{"formula": "α-cristobalite SiO2(101) with 4.9 single silanols per nm²", "case": "MoCl5 adsorbed on a full inhibitor layer of (dimethylamino)trimethylsilane (bound by SiMe3(NMe2) + H* → SiC3H9* + C2H7N; 2.5 per nm²), 1.63 nm² cell", "xc": "transition-state theory on HSE06-D3(BJ)//r2SCAN+rVV10", "remark": "not checked against measurements; with estimated vibrations", "lg(k_des/s⁻¹), molecular desorption, T = 250 °C": 12.1, "lg(k_des/s⁻¹), molecular desorption, T = 400 °C": 13.1}